Simulation summary

We ran DFT (LDA) on orthorhombic indium aluminum arsenide (In2Al3As5) in Imm2 and found that its hole effective mass (harmonic mean over directions) is 0.134 m_e.
When the Sb_Cd defect (site 1 of 2) in rhombohedral cadmium titanium tin oxide (Cd2TiSnO6) in R3 (1 in 8) is calculated with DFT (r2SCAN), the calculated maximum gap around the Fermi energy is 1.889 eV and the calculated energy gap between occupied and unoccupied states is 0.000 eV.
We ran DFT-PBE on the orthorhombic In3NAs2 (100) surface in Imm2 (4.0 Å film) and found that its electron affinity (EA) is 3.6 eV.
When the Sb_S defect in tetragonal CuLaOS in P4/nmm (1 in 8) is calculated with DFT-PBE, the substitution energy E_sub is 2.2 eV.
When orthorhombic cadmium copper germanide (CdCuGe) in Ima2 is calculated with DFT-PBEsol, the average volume per atom is 17 A^3/atom.
We ran DFT-PBE on the (10-10) surface of trigonal yttrium fluoride (YF3) in P-3m1 (10.2 Å film) and found that its valence band maximum below the vacuum level is 8.7 eV.
We ran r2SCAN0 on Al2AsPO8 in I-4 (remark: doubtful: it includes the strain energy of another functional's geometry) and found that its mixing energy relative to AlAsO4 and AlPO4 in the I-4 structure is 1.309 meV/atom.
We ran revPBE on a sheet of MoWS3O (remark: doubtful) and found that its valence band maximum below the vacuum level is 5.7 eV.
We ran hybrid DFT (HSE06) on the (11-20) surface of Cd2HgSeTe2 in P3m1 (9.0 Å film) and found that its calculated min. direct gap is 1.806 eV.
When the orthorhombic Ga5P4As (100) surface in Imm2 (5.9 Å film) is calculated with PW91 (remark: doubtful: it includes the strain energy of another functional's geometry), the γ_surf is 0.8 J/m².
We ran r2SCAN+rVV10 on MgIn2Se4 in R-3m and found that its calculated min. direct gap is 0.776 eV.
When the (001) surface of cubic TiS2 in Fd-3m (12.0 Å film) is calculated with DFT (r2SCAN) (remark: doubtful: it includes the strain energy of another functional's geometry), the γ_surf is 0.5 J/m².